When a (100)-oriented AuNiPdTi surface in I-4m2 (slab thickness = 9.6 Å) is calculated with MS-B86bl, the density of states N(E) averaged over approximately E<sub>F</sub> ± 0.2 eV is 0.752 states/eV per atom.

When a (11-20)-oriented Al<sub>2</sub>CuPtTi<sub>2</sub> surface in P-6m2 (slab thickness = 8.7 Å) is calculated with r2SCAN, the density of states N(E) averaged over approximately E<sub>F</sub> ± 0.2 eV is 0.919 states/eV per atom.